The point defect Ti_V in VW₂ (space group I4/mmm) (1 out of 9) was studied in MACE-MPA-0 (machine-learned potential), where its substitutional energy equals 0.2 eV. The point defect Mn_Fe in ferric arsenate (space group P1̄) (1 out of 10) was studied in r2SCAN meta-GGA, where its substitutional energy equals -0.9 eV. Bi substituting for As (site 2 of 3) in Ga4Al2PAs5 (space group R3) (1 in 20) was studied in GAM (remark: doubtful: it includes the strain energy of another functional's geometry), where its substitutional energy equals 1.3 eV. The point defect Sc_Se in beta-indium monoselenide (1 out of 16) was studied in MACE-MPA-0 (machine-learned potential) (remark: doubtful: it includes the strain energy of another functional's geometry), where its substitutional energy equals 1.7 eV. Si substituting for As (next to 6 Hf) in Hf3ZrBi2As2 (space group P3m1) (1 in 8) was studied in OFR2 (remark: doubtful: it includes the strain energy of another functional's geometry), where its substitutional energy equals 0.7 eV. The point defect Nb_Cr in cobalt chromate (space group C2/c) (1 out of 6) was studied in DFT (PBEsol) (remark: doubtful: the cell isn't fully relaxed), where its substitutional energy equals -1.8 eV. Within r2SCAN meta-GGA, the point defect Sb_V in D022 VPt₃ (1 out of 8) (remark: doubtful) is found to have a substitutional energy of 1.7 eV. The point defect Pb_In in Ag₅In (space group P6̄2m) (1 out of 6) was studied in HSE06 hybrid DFT, where its substitutional energy equals 0.6 eV. The point defect Al_In in tetragonal silver indium selenide (1 out of 8) was studied in r2SCAN meta-GGA, where its substitutional energy equals -0.8 eV. Within r2SCAN meta-GGA, Y substituting for Ca in Ca2ScRh7P3 (space group I-4m2) (1 in 4) is found to have a substitutional energy of -1.1 eV. The point defect Sc_Hf in HfMoFe₄ (space group F4̄3m) (1 out of 4) was studied in r2SCAN meta-GGA, where its substitutional energy equals 0.5 eV. The point defect S_Te (next to 3 Na, 1 Sr and 2 Th) in Na₂SrThTe₄ (space group P2/m) (1 out of 16) was studied in MACE-MPA-0 (machine-learned potential), where its substitutional energy equals -0.8 eV. The point defect Hg_Au in Y₆AuAg₅ (space group P2/m) (1 out of 4) was studied in DFT (PBEsol), where its substitutional energy equals 0.5 eV. In substituting for Sn in Ti2NbSn (space group Fm-3m) (1 in 8) was studied in r2SCAN meta-GGA, where its substitutional energy equals 0.5 eV. The point defect Ga_Al (site 1 of 3) in AgAl₅ (space group P4/mmm) (1 out of 20) was studied in DFT-LDA (remark: doubtful: it includes the strain energy of another functional's geometry), where its substitutional energy equals 0.1 eV. The point defect Zn_Cd in Na₂CdSTe (space group P3m1) (1 out of 9) was studied in DFT (PBEsol), where its substitutional energy equals 0.0 eV. Within DFT (PBEsol), the point defect Mn_Ni (4-fold site) in trinickel tetrasulfide (space group I4₁/amd) (1 out of 12) is found to have a substitutional energy of -0.2 eV. Within AM05, the point defect Au_Ni in Heusler LiNi₂Ge (space group Fm3̄m) (1 out of 16) (remark: doubtful: it includes the strain energy of another functional's geometry) is found to have a substitutional energy of 0.7 eV. Within r2SCAN meta-GGA, Ca substituting for Li in LiBa2RuO6 (space group R-3m) (1 in 4) is found to have a substitutional energy of -2.6 eV. Within HSE06 hybrid DFT, the point defect Cd_In (site 2 of 3) in Pt₃In₂ (space group P6₃/mmc) (1 out of 16) (remark: doubtful) is found to have a substitutional energy of 0.9 eV. Within N12, the point defect Pt_Pd in Pd₆S (space group P3̄1c) (1 out of 36) (remark: doubtful: it includes the strain energy of another functional's geometry) is found to have a substitutional energy of 0.2 eV. Within BEEF-vdW, the point defect O_F in rutile nickel(II) fluoride (space group P4₂/mnm) (1 out of 16) (remark: doubtful: it includes the strain energy of another functional's geometry) is found to have a substitutional energy of 2.4 eV. Within PET-OMat-S (machine-learned potential), the point defect Si_Ti in C15 TiCr₂ (1 out of 8) is found to have a substitutional energy of 0.1 eV. Within DFT-LDA, N substituting for S (site 2 of 3) in Sn4Ge4S3Se5 (space group Pm) (1 in 6) (remark: doubtful: it includes the strain energy of another functional's geometry) is found to have a substitutional energy of 1.9 eV.